Relaxed structures from a DFT study of the aqueous cleavage of the Si-N bond of Si(OH)3-NHSi(OH)3 (a cluster model of silicon nitride) by OH⁻ with N(CH3)4⁺; 3 further explicit waters, its parts already together

They can include metastable forms and fragments. Learned potentials proposed many of the starting structures.

The reactants' complex (4 C, 26 H, 2 N, 10 O and 2 Si atoms, singlet), relaxed in B3LYP-D4 in a continuum of water:
44
pbc="F F F"
O -2.998 2.116 -3.212
Si -2.092 1.439 -2.018
O -0.779 0.689 -2.672
O -1.66 2.75 -1.133
N -2.926 0.258 -1.099
Si -2.255 -1.03 -0.15
O -1.024 -1.573 -1.126
O -1.756 -0.614 1.307
O -3.413 -2.208 0.036
O -3.436 -0.681 3.372
C 1.847 0.1 0.885
N 2.612 0.749 -0.229
C 4.001 1.066 0.235
C 2.675 -0.188 -1.398
C 1.921 2.014 -0.64
O 0.828 -3.124 0.124
O -1.18 1.975 1.421
O 0.017 -2.121 2.518
H -3.287 1.539 -3.934
H -0.621 -0.201 -2.283
H -1.442 2.541 -0.184
H -3.863 0.54 -0.801
H -0.324 -2.14 -0.71
H -2.828 -0.672 2.577
H -3.82 -2.551 -0.774
H -3.941 -1.502 3.284
H 1.81 0.794 1.733
H 2.361 -0.824 1.168
H 0.835 -0.12 0.531
H 4.547 1.533 -0.593
H 4.489 0.132 0.537
H 3.934 1.755 1.086
H 1.652 -0.419 -1.713
H 3.192 -1.102 -1.083
H 3.225 0.304 -2.209
H 0.916 1.763 -0.991
H 1.867 2.68 0.23
H 2.502 2.481 -1.445
H 0.585 -4.059 0.051
H 0.589 -2.865 1.053
H -0.246 2.06 1.664
H -1.361 0.985 1.408
H -0.471 -2.731 3.089
H -0.686 -1.538 2.087

The products' complex (4 C, 26 H, 2 N, 10 O and 2 Si atoms, singlet), relaxed in B3LYP-D4 in a continuum of water:
44
pbc="F F F"
O -0.131 -1.637 -3.229
Si -1.503 -0.964 -2.658
O -2.703 -1.199 -3.764
O -1.421 0.661 -2.515
N -1.835 -1.649 -1.105
Si 1.953 -1.61 -0.181
O 2.935 -2.945 -0.057
O 2.705 -0.588 0.871
O 0.478 -2.044 0.415
O 1.833 -1.016 -1.662
C -0.021 0.912 2.978
N -1.348 0.986 2.283
C -2.193 2.041 2.931
C -1.136 1.33 0.839
C -2.04 -0.34 2.388
O 1.099 1.469 -1.918
O 3.965 -0.955 -3.259
O 2.306 2.106 0.465
H 0.68 -1.473 -2.638
H -3.071 -2.089 -3.861
H -0.536 1.046 -2.284
H -2.096 -2.637 -1.097
H 2.598 -3.763 -0.448
H 2.563 0.381 0.75
H -0.329 -1.838 -0.132
H -2.501 -1.139 -0.523
H 0.588 0.147 2.484
H -0.194 0.648 4.028
H 0.465 1.891 2.904
H -2.334 1.775 3.985
H -3.159 2.079 2.413
H -1.675 3.004 2.845
H -0.512 0.557 0.385
H -0.638 2.304 0.782
H -2.113 1.367 0.343
H -2.198 -0.565 3.449
H -1.404 -1.101 1.925
H -3 -0.272 1.863
H 1.527 1.85 -2.7
H 1.447 0.518 -1.847
H 3.186 -0.986 -2.633
H 4.735 -0.823 -2.686
H 1.872 2.023 -0.419
H 3.155 2.54 0.286

An intermediate (4 C, 26 H, 2 N, 10 O and 2 Si atoms, singlet), relaxed in B3LYP-D4 in a continuum of water:
44
pbc="F F F"
O 1.708 2.078 -0.947
Si 0.813 1.003 -1.818
O 1.495 0.711 -3.28
O -0.622 1.674 -2.298
N 0.634 -0.396 -0.859
Si 1.355 -0.973 0.632
O 0.435 -1.401 1.993
O 3.057 -1.143 0.768
O 1.181 -2.649 0.031
O 4.389 0.678 -0.802
C -4.363 1.513 1.373
N -3.053 0.796 1.247
C -2.999 0.075 -0.067
C -1.93 1.787 1.322
C -2.918 -0.197 2.363
O 2.698 -3.21 -2.097
O 3.706 -0.822 -3.067
O 1.539 0.712 1.229
H 1.733 1.747 0.004
H 2.311 0.141 -3.267
H -1.233 1.945 -1.599
H 0.202 -1.162 -1.376
H 0.312 -0.652 2.592
H 3.367 -2.019 0.498
H 1.242 -3.317 0.729
H 3.708 1.364 -0.93
H -4.385 2.029 2.34
H -4.444 2.235 0.552
H -5.171 0.775 1.315
H -3.805 -0.667 -0.089
H -3.132 0.808 -0.871
H -2.02 -0.41 -0.157
H -0.981 1.253 1.208
H -2.058 2.518 0.514
H -1.974 2.288 2.296
H -1.96 -0.715 2.25
H -2.951 0.346 3.315
H -3.75 -0.907 2.298
H 2.125 -3.626 -2.758
H 2.106 -3.033 -1.311
H 4.067 -0.343 -2.285
H 3.964 0.044 -0.173
H 3.365 -1.679 -2.71
H 2.238 0.803 1.89

An intermediate (4 C, 26 H, 2 N, 10 O and 2 Si atoms, singlet), relaxed in B3LYP-D4 in a continuum of water:
44
pbc="F F F"
O 1.887 0.751 -0.175
Si 1.09 2.041 0.296
O 0.882 2.192 1.912
O 1.684 3.5 -0.195
N -0.501 1.969 -0.539
Si -0.505 1.813 -2.598
O -0.657 1.739 -4.318
O 0.495 0.489 -2.483
O 0.225 3.338 -2.533
O -2.165 1.691 -2.378
C -1.819 -0.865 1.766
N -1.553 -2.11 0.975
C -0.636 -3.007 1.751
C -0.908 -1.745 -0.329
C -2.846 -2.821 0.712
O 1.326 0.005 3.456
O 4.054 1.008 -1.715
O 2.637 -1.191 1.405
H -2.637 1.569 -3.215
H 1.019 1.396 2.49
H 1.375 3.712 -1.104
H -1.077 2.786 -0.314
H 0.161 1.51 -4.778
H 1.018 0.413 -1.645
H 0.398 3.716 -3.408
H -1.045 1.169 -0.207
H -0.864 -0.364 1.957
H -2.297 -1.148 2.711
H -2.481 -0.216 1.18
H -0.458 -3.915 1.163
H -1.117 -3.256 2.704
H 0.305 -2.474 1.924
H -1.596 -1.1 -0.887
H -0.706 -2.665 -0.889
H 0.023 -1.209 -0.118
H -3.503 -2.149 0.147
H -2.633 -3.726 0.129
H -3.301 -3.084 1.674
H 1.866 -0.51 2.799
H 1.939 0.221 4.174
H 3.707 1.177 -2.603
H 3.241 0.934 -1.141
H 2.374 -0.448 0.774
H 3.601 -1.139 1.473
